| crystal | space group | functional | mean bond length between the W site and its 6 nearest neighbours [Å] |
|---|---|---|---|
| monoclinic Nb2WSe6 | C2/m, #12 | r2SCAN+D3(BJ) | 2.596 |